| formula | space group | system | functional | remark | ΔE_sub [eV] |
|---|---|---|---|---|---|
| ScPdSi | Pnma | Sn substituting for Si, 1 in 8 | PBEsol | - | 0.79 |
| BiIO2Ra | Cmcm | Te atom occupying an I lattice site, 1 of 8 replaced | HSE06 | - | 2.26 |
| Cd7S2Se3Te2 | Cm | I substituting for Te (site 1 of 2), 1 in 6 | r2SCAN+D3(BJ)-ATM+SOC | doubtful: it includes the strain energy of another functional's geometry | 0.47 |
| Sc2TeSe | R3m | S substituting for Te, 1 in 7 | SevenNet-l3i5 (machine-learned potential) | - | -0.99 |
| BaNb7O9 | P4/mmm | Zr atom occupying a Nb lattice site (site 3 of 3), 1 of 14 replaced | HSE06 | - | -0.80 |
| AsLuPd | P31m | Ni atom occupying a Pd lattice site, 1 of 9 replaced | WC | doubtful: it includes the strain energy of another functional's geometry | 0.62 |
| Ca2IrRhGe4 | Amm2 | Bi substituting for Ge (next to 1 Ge, 2 Ir and 1 Rh), 1 in 16 | r2SCAN+SOC | - | 0.81 |
| Mg5O6V | C2/m | F atom occupying an O lattice site (site 2 of 2), 1 of 18 replaced | PBEsol | - | 2.40 |
| In4P2AsSb | Pmm2 | O substituting for P (site 3 of 3), 1 in 8 | MACE-MPA-0 (machine-learned potential) | - | -1.35 |
| Hg2SSe | I-42d | As atom occupying a Se lattice site, 1 of 10 replaced | r2SCAN | - | 1.35 |
| Mo2SSe2Te | Cm | As atom occupying a Te lattice site (site 2 of 2), 1 of 4 replaced | LDA | doubtful: it includes the strain energy of another functional's geometry | 0.62 |
| BCuS2 | I-42d | Pb atom occupying a Cu lattice site, 1 of 8 replaced | r2SCAN+rVV10 | - | 4.66 |
| CoGe2Hf | P4/nmm | Sc atom occupying a Hf lattice site, 1 of 8 replaced | r2SCAN+SOC | - | -0.26 |
| Al6As5P | C222 | Te atom occupying an As lattice site (site 1 of 3), 1 of 10 replaced | PET-OMat-S (machine-learned potential) | - | 0.72 |
| Ba2Nb5O9 | P4/mmm | Ra atom occupying a Ba lattice site, 1 of 4 replaced | r2SCAN | - | 0.46 |
| Ge5SiSn4 | Cm | Bi atom occupying a Sn lattice site (site 2 of 4), 1 of 12 replaced | r2SCAN | - | 0.96 |
| Ga8Te2Se5S | P1 | As substituting for Te (site 2 of 2), 1 in 4 | LDA | doubtful: it includes the strain energy of another functional's geometry | 0.62 |
| AsHfSbZr | P63mc | Ta atom occupying a Zr lattice site, 1 of 8 replaced | r2SCAN+SOC | doubtful: it includes the strain energy of another functional's geometry | 2.17 |
| IrMg4Zn | I4/m | Rh atom occupying an Ir lattice site, 1 of 10 replaced | optB88-vdW | doubtful: it includes the strain energy of another functional's geometry | 0.25 |
| IrMo3 | Pm-3n | Hf atom occupying an Ir lattice site, 1 of 8 replaced | r2SCAN | - | 0.58 |
| Cu3Au-type Ni3Pt | - | Al atom occupying a Pt lattice site, 1 of 8 replaced | AM05 | doubtful: it includes the strain energy of another functional's geometry | -1.32 |
| Mg2O4SnZn | Pmm2 | Al atom occupying a Zn lattice site, 1 of 4 replaced | r2SCAN+D3(BJ) | - | -1.81 |
| Al9NbTa2 | I4/mmm | Pb atom occupying an Al lattice site (site 4 of 4), 1 of 36 replaced | vdW-DF | doubtful: it includes the strain energy of another functional's geometry | 2.89 |
| ThRh4B4 | P42/nmc | Ba substituting for Th, 1 in 4 | PBEsol | - | 2.79 |